Calculated properties

IrRh [Pmmn], (1 1 0) slab, film thickness 4.4 Å by PBEsol (remark: doubtful) -> N(E) within ~0.2 eV of EF 1.515 states/eV per atom
Ca3Y [P4/nmm], (001) surface, 21.5 Å film by HSE06 -> N(E) within ~0.2 eV of EF 0.990 states/eV per atom
U₂Pt₂In [P4/mbm], (1 0 0) slab, film thickness 3.8 Å by HSE06 (remark: not the ground state) -> N(E) within ~0.2 eV of EF 0.644 states/eV per atom, DOS spin polarization near EF -4.36 %, largest on-site spin moment 2.261 μ_B
BaMgSnAs₂ [Cmc2₁] by HSE06 -> N(E) within ~0.2 eV of EF 0.067 states/eV per atom
AgCu6 [Immm], (100) surface, 3.9 Å film by PBEsol -> N(E) within ~0.2 eV of EF 0.307 states/eV per atom
PtAu4 [I4/m], (101) surface, 3.4 Å film by BEEF-vdW (remark: doubtful) -> N(E) within ~0.2 eV of EF 0.409 states/eV per atom
TiIrO4 [I41md], (110) surface, 6.9 Å film by PBEsol -> N(E) within ~0.2 eV of EF 0.677 states/eV per atom
Ti₅Se₄ [I4/m], (0 0 1) slab, film thickness 6.9 Å by HSEsol -> N(E) within ~0.2 eV of EF 0.661 states/eV per atom
rutile VO2 [P42/mnm] by r²SCAN-L -> N(E) within ~0.2 eV of EF 0.495 states/eV per atom, DOS spin polarization near EF 99.95 %, largest on-site spin moment 1.077 μ_B
NbRu₄CuAl₄ [Amm2], (0 1 0) slab, film thickness 6.3 Å by r2SCAN -> N(E) within ~0.2 eV of EF 0.471 states/eV per atom
CrPd₄, (001) slab, thickness ~8 Å, Mo replacing the outermost Cr atoms by r2SCAN (remark: doubtful) -> N(E) within ~0.2 eV of EF 0.821 states/eV per atom, DOS spin polarization near EF -9.10 %, largest on-site spin moment 3.540 μ_B
Nb₄B₂SnGe [P6̄m2], (112̄0) slab, film thickness 8.2 Å by HISS -> N(E) within ~0.2 eV of EF 0.310 states/eV per atom